Simulation summary

* amorphous mixed oxide of indium, gallium and zinc in the atomic proportions 5:1:6, O atom (neighbours Ga at 1.94 Å (which has 5 O), In at 2.04 Å (6 O), In at 2.09 Å (5 O); 2.55 Å from the defect) at interstitial H (charge -1; as H on metal; nearest metals In at 1.8 Å, In at 1.9 Å, In at 2.8 Å, Ga at 3.1 Å and In at 3.5 Å): HSE06 on r²SCAN geometries (remark: such values missed their lab check; a learned potential made the glass; usually not the lowest form at this charge; includes a lasting rearrangement of the glass) NQCC C_Q for ¹⁷O 5.34 MHz, quadrupole asymmetry parameter η 0.52
* melt-quenched amorphous InGaZnO$_4$ (quench rate 3 K/ps), O atom (bonded to 2 Ga and 2 Zn; 3.67 Å from the defect) at interstitial H (charge +1; as a hydroxyl; nearest metals Ga at 2.4 Å, Zn at 2.5 Å, In at 2.9 Å, Zn at 3.0 Å and Ga at 3.3 Å): LAK on r²SCAN geometries (remark: such values missed their lab check; a learned potential made the glass; the sign means little, as η is near 1) NQCC C_Q for ¹⁷O 2.98 MHz
* amorphous In-Ga-Zn oxide (In:Ga:Zn = 1:3:2), O atom (bonded to 2 Ga and 2 Zn; 2.26 Å from the defect) at an O vacancy holding two H (charge 0; as two H on metals; the missing O was bonded to 2 Ga and 2 Zn; nearest metals Zn at 1.9 Å, Ga at 2.0 Å, Ga at 2.1 Å, Zn at 2.4 Å and Zn at 3.4 Å): LAK on r²SCAN geometries (remark: such values missed their lab check; a learned potential made the glass) NQCC C_Q for ¹⁷O 3.38 MHz
* amorphous InZnO_x (In/Zn = 2/1), O atom (bonded to 3 In; 3.58 Å from the defect) at an O vacancy (charge +2; the missing O was bonded to 3 In and 1 Zn; nearest metals In at 2.0 Å, Zn at 2.4 Å, In at 2.5 Å, In at 2.6 Å and Zn at 3.2 Å): LAK on r²SCAN geometries (remark: such values missed their lab check; a learned potential made the glass) NQCC C_Q for ¹⁷O 5.03 MHz
* amorphous In-Zn oxide (In:Zn = 1:5), O atom (bonded to 4 Zn; 3.49 Å from the defect) at two interstitial H from a split H2 (charge 0; as one H on metal and a hydroxyl; the metals nearest to either H are Zn at 1.6 Å, Zn at 2.4 Å, Zn at 2.5 Å, In at 2.6 Å and In at 2.7 Å): r2SCAN (remark: such values missed their lab check; a learned potential made the glass; includes a lasting rearrangement of the glass) NQCC C_Q for ¹⁷O 1.51 MHz, quadrupole asymmetry parameter η 0.72
* amorphous mixed oxide of indium, gallium and zinc in the atomic proportions 1:1:2, O atom (of a hydroxyl; neighbours Zn at 1.99 Å (which has 4 O), Zn at 2.14 Å (5 O), In at 2.26 Å (5 O); H at 0.989 Å; 0.99 Å from the defect) at interstitial H (charge -1; as a hydroxyl; nearest metals Zn at 2.5 Å, Zn at 2.6 Å, Zn at 2.6 Å, Zn at 2.6 Å and In at 2.7 Å): r2SCAN (remark: such values missed their lab check; a learned potential made the glass; it may ionize in a larger cell; metals trap two of the electrons, and in HSE06 such forms are almost never as stable as charge +1; includes a lasting rearrangement of the glass) NQCC C_Q for ¹⁷O -4.28 MHz, quadrupole asymmetry parameter η 0.67
* amorphous mixed oxide of indium, gallium and zinc in the atomic proportions 3:2:1, O atom (bonded to 2 In, 1 Ga and 1 Zn; to 1 In, 1 Ga and 1 Zn without the defect; 2.74 Å from the defect) at interstitial H (charge -1; as H on metal; nearest metals In at 1.8 Å, In at 2.2 Å, Zn at 2.8 Å, In at 3.2 Å and Ga at 3.4 Å): LAK on r²SCAN geometries (remark: such values missed their lab check; a learned potential made the glass; usually not the lowest form at this charge) NQCC C_Q for ¹⁷O -4.41 MHz
* amorphous In-Zn oxide (In:Zn = 1:3), O atom (bonded to 1 In and 3 Zn; 2.73 Å from the defect) at an O vacancy holding one H (charge -1; as H on metal; the missing O was bonded to 1 In and 3 Zn; nearest metals Zn at 1.9 Å, Zn at 2.0 Å, Zn at 2.1 Å, In at 2.2 Å and Zn at 3.1 Å): LAK on r²SCAN geometries (remark: such values missed their lab check; a learned potential made the glass; it may ionize in a larger cell; metals trap two of the electrons, and in HSE06 such forms are almost never as stable as charge +1) NQCC C_Q for ¹⁷O -2.13 MHz
* amorphous In-Ga-Zn oxide (In:Ga:Zn = 3:1:1), O atom (bonded to 2 In and 1 Ga; 3.08 Å from the defect) at an O vacancy with one H 2.9 Å away (charge -1; as H on metal; the missing O was bonded to 2 In, 1 Ga and 1 Zn; the metals nearest to the vacant site are Ga at 1.4 Å, In at 2.0 Å, In at 2.2 Å, Zn at 2.4 Å and Ga at 3.2 Å): r2SCAN (remark: such values missed their lab check; a learned potential made the glass; the structure isn't a minimum in HSE06; it may ionize in a larger cell; metals trap two of the electrons, and in HSE06 such forms are almost never as stable as charge +1) NQCC C_Q for ¹⁷O 5.26 MHz, quadrupole asymmetry parameter η 0.31
* amorphous In-Ga oxide (In:Ga = 1:5), O atom (bonded to 3 Ga at 1.87 to 1.90 Å), defect-free, quenched sample 5: HSE06 on r²SCAN geometries (remark: such values missed their lab check; a learned potential made the glass) NQCC C_Q for ¹⁷O 5.80 MHz
* amorphous mixed oxide of indium, gallium and zinc in the atomic proportions 1:3:6, O atom (bonded to 2 In and 2 Zn; 3.72 Å from the defect) at interstitial H (charge -1; as a hydroxyl; nearest metals Zn at 2.2 Å, Zn at 2.4 Å, Ga at 2.4 Å, Zn at 2.7 Å and Zn at 2.8 Å): LAK on r²SCAN geometries (remark: such values missed their lab check; a learned potential made the glass; metals trap two of the electrons, and in HSE06 such forms are almost never as stable as charge +1; includes a lasting rearrangement of the glass) NQCC C_Q for ¹⁷O 1.11 MHz
* amorphous GaZnO_x (Ga/Zn = 2/1), O atom (bonded to 2 Ga and 1 Zn; 3.66 Å from the defect) at an O vacancy holding one H (charge +1; as H on metal; the missing O was bonded to 3 Ga; nearest metals Ga at 1.6 Å, Ga at 2.7 Å, Ga at 3.2 Å, Ga at 3.4 Å and Zn at 3.4 Å): HSE06 on r²SCAN geometries (remark: such values missed their lab check; a learned potential made the glass; the sign means little, as η is near 1) NQCC C_Q for ¹⁷O 4.80 MHz
* amorphous mixed oxide of indium, gallium and zinc in the atomic proportions 1:4:1, O atom (bonded to 2 Ga and 2 Zn at 1.93 to 2.15 Å), quenched sample no. 5, free of defects: HSE06 on r²SCAN geometries (remark: such values missed their lab check; a learned potential made the glass) NQCC C_Q for ¹⁷O -2.03 MHz
* amorphous In-Zn oxide (In:Zn = 1:1), O atom (bonded to 3 In and 1 Zn; 2.40 Å from the defect) at interstitial H (charge +1; as a hydroxyl; nearest metals In at 2.6 Å, In at 2.7 Å, In at 2.7 Å, In at 2.8 Å and In at 2.9 Å): r2SCAN (remark: such values missed their lab check; a learned potential made the glass) NQCC C_Q for ¹⁷O -1.97 MHz, quadrupole asymmetry parameter η 0.65
* amorphous In-Ga-Zn oxide (In:Ga:Zn = 2:3:1), O atom (bonded to 1 In, 1 Ga and 1 Zn; 3.82 Å from the defect) at an O vacancy (charge 0; the missing O was bonded to 1 In and 2 Ga; nearest metals In at 1.6 Å, Ga at 1.8 Å, Ga at 2.1 Å, In at 2.9 Å and In at 3.6 Å): r2SCAN (remark: such values missed their lab check; a learned potential made the glass) NQCC C_Q for ¹⁷O 4.72 MHz, quadrupole asymmetry parameter η 0.54
* amorphous InGaO_x (In/Ga = 3/1), O atom (bonded to 2 In and 1 Ga; 2.85 Å from the defect) at an O vacancy (charge 0; the missing O was bonded to 2 In and 1 Ga; nearest metals In at 1.9 Å, In at 2.1 Å, Ga at 2.1 Å, In at 3.4 Å and In at 3.5 Å): r2SCAN (remark: such values missed their lab check; a learned potential made the glass; it may ionize in a larger cell) NQCC C_Q for ¹⁷O 5.85 MHz, quadrupole asymmetry parameter η 0.56